Computed values

According to PBE, HgPdO2 (space group Pmna, No. 53) (remark: without LO-TO splitting) has a highest phonon wavenumber at q = 0 (without LO–TO splitting) of 553 1/cm.